Calculated properties

r2SCAN+D4 run on RbTlC2O6 in R-3, neutral H_i defect, 30-atom cell finished: net spin moment of the cell = 1 μB, largest spin moment on one atom = 0.242 μB
r2SCAN run on TaVO5 in P4/nmm, Ge_V defect, 1 in 4 finished: net spin moment of the cell = 0.996 μB, largest spin moment on one atom = 0.086 μB
HSE06 run on BaNi4O8 in R-3m, Co_Ni defect (site 1 of 2), 6.25% Co finished: net spin moment of the cell = 7 μB, largest spin moment on one atom = 1.666 μB
OFR2 run on InTaO4 in C2/m, W substituting for Ta, 1 in 6 finished: net spin moment of the cell = 1 μB, largest spin moment on one atom = 0.705 μB
r2SCAN run on Ru2Ni3Cu2 in R-3m, Au_Ni defect (next to 12 Ni), 16.7% Au (remark: doubtful) finished: net spin moment of the cell = 2.427 μB
PBEsol run on UV2O6 in P-31m, neutral Va_O defect, 27-atom cell finished: net spin moment of the cell = 14 μB, largest spin moment on one atom = 1.292 μB
r2SCAN run on Ni2ZrSnO6 in R3, neutral Zr_i defect, 40-atom cell (remark: not the ground state) finished: net spin moment of the cell = 14 μB, largest spin moment on one atom = 1.604 μB
r2SCAN+rVV10 run on Hf3Sn2S5Se5 in P3m1, neutral Se vacancy (site 3 of 5), 45-atom cell (remark: doubtful: the moment doesn't fit the electron count, so bands are partly filled on this k-mesh) finished: net spin moment of the cell = 1.813 μB, largest spin moment on one atom = 0.263 μB
WC run on Cs2PtCl2Br2 in Pmm2, neutral Br vacancy, 28-atom cell finished: net spin moment of the cell = 1 μB, largest spin moment on one atom = 0.700 μB
PBEsol run on Ba4SrAu2O8 in I4/mmm, La_Ba defect, 1 in 12 (remark: doubtful) finished: net spin moment of the cell = 0.484 μB, largest spin moment on one atom = 0.086 μB
PBEsol run on ordered AlAs0.6Sb0.4 in Cm, Sn_Sb defect, 1 in 6 (remark: doubtful: the moment doesn't fit the electron count, so bands are partly filled on this k-mesh) finished: net spin moment of the cell = 0.643 μB, largest spin moment on one atom = 0.079 μB
PBEsol run on Cu2ZnI4 in I-42m, neutral v_I defect, 35-atom cell finished: net spin moment of the cell = 1 μB, largest spin moment on one atom = 0.317 μB
optB86b-vdW+U run on Sr3Fe3Si2NbO14 in P321, In substituting for Si, 1 in 6 (remark: not the ground state) finished: net spin moment of the cell = 44 μB, largest spin moment on one atom = 4.307 μB
BEEF-vdW run on CaV2O5 in Pmmn, Al_V defect, 1 in 8 finished: net spin moment of the cell = 0.000 μB, largest spin moment on one atom = 0.931 μB
r2SCAN+rVV10 run on silver ditungstate in P-1, Co_Ag defect (site 1 of 2), 1 in 8 finished: net spin moment of the cell = 2.063 μB, largest spin moment on one atom = 2.173 μB
r2SCAN+D3(BJ)-ATM run on Sc2ZnO4 in Fd-3m, In substituting for Zn, 1 in 4 (remark: doubtful) finished: net spin moment of the cell = 0.208 μB, largest spin moment on one atom = 0.035 μB
r2SCAN run on KHgC2N2I in Cmcm, neutral I_Hg defect, 28-atom cell (remark: doubtful) finished: net spin moment of the cell = 0.111 μB, largest spin moment on one atom = 0.020 μB
r2SCAN run on pyrite-type stannic oxide in Pa-3, Mo_Sn defect, 12.5% Mo finished: net spin moment of the cell = 1.969 μB, largest spin moment on one atom = 1.298 μB
WC run on CsSrCO3F in Amm2, K_Sr defect, 1 in 4 finished: net spin moment of the cell = 1 μB, largest spin moment on one atom = 0.119 μB
r2SCAN run on ordered Sn1.5GeSi0.5N4 in R3m, C_N defect (site 1 of 4), 1 in 32 finished: net spin moment of the cell = 1 μB, largest spin moment on one atom = 0.306 μB
HSE06 run on V5Se8 in C2/m, neutral Se_V defect (site 1 of 3), 26-atom cell (remark: doubtful) finished: net spin moment of the cell = 7.002 μB, largest spin moment on one atom = 1.992 μB
rMS-RPBEl run on zirconium dioxide in Pca21, Re_Zr defect, 1 in 8 finished: net spin moment of the cell = 3 μB
BLYP+D3 run on RbAuTe in P63/mmc, As_Te defect, 1 in 8 (remark: doubtful) finished: net spin moment of the cell = 0.252 μB, largest spin moment on one atom = 0.045 μB
HSE06 run on Ni7Ge in P-6m2 (remark: doubtful: the run may have ended in a false, metastable or unconverged electronic or spin state) finished: net spin moment of the cell = 8.888 μB